DFT results

1. Pb4Cd2S3Se3 (C2/m), (010) surface, 18.5 Å film: HSE06 hybrid DFT VBM depth below vacuum 4.66 eV
2. BrMgSbSe<sub>2</sub>, (110) surface slab, about 11 Å thick (on the ordered crystal's own axes): mBEEF VBM depth below vacuum 6.17 eV
3. (110) Bi<sub>2</sub>MgSr<sub>2</sub> surface (#36), 4.7 Å film: r²SCAN+D3(BJ)-ATM VBM depth below vacuum 3.80 eV
4. Rb2NaIrBr6 (P-3m1), (11-20) surface, 11.0 Å film: r2SCAN meta-GGA VBM depth below vacuum 5.60 eV
5. (010) Cd<sub>2</sub>MgO<sub>3</sub> surface (#9), 10.4 Å film: r²SCAN+rVV10 VBM depth below vacuum 5.79 eV
6. Li2ZnGeO4 (Pmn21), (010) surface, 11.0 Å film: r²SCAN+rVV10 VBM depth below vacuum 6.35 eV
7. (010) CoLaN<sub>3</sub> surface (#12), 6.0 Å film: r2SCAN meta-GGA VBM depth below vacuum 2.46 eV
8. (010) As<sub>2</sub>Ga<sub>3</sub>P surface (#9), 17.8 Å film: DFT (PBEsol) VBM depth below vacuum 5.00 eV
9. Lu<sub>2</sub>O<sub>5</sub>Zr, (001) surface slab, about 11 Å thick (on the ordered crystal's own axes), with Sc for the outermost Lu: HSE06 hybrid DFT VBM depth below vacuum 6.24 eV
10. In2TeSe (P-3m1), sheet, 2 layers: HSE12s VBM depth below vacuum 5.98 eV
11. GeP (#166), isolated sheet, 1 layer: rVV10 VBM depth below vacuum 5.88 eV
12. (110) zinc blende PoZn surface, 11.1 Å film: HISS VBM depth below vacuum 5.37 eV
13. NaHF2 (Pnnm), (001) surface, 10.3 Å film: SCAN VBM depth below vacuum 8.60 eV
14. CaMgGe (Pnma), (100) surface, 18.5 Å film: HSE06 hybrid DFT VBM depth below vacuum 2.23 eV
15. (010) O<sub>4</sub>SrW surface (#13), 5.8 Å film: HISS VBM depth below vacuum 8.80 eV
16. (11-20) MgN<sub>2</sub>Ti surface (#166), 7.5 Å film: r²SCAN+D3(BJ)-ATM VBM depth below vacuum 4.22 eV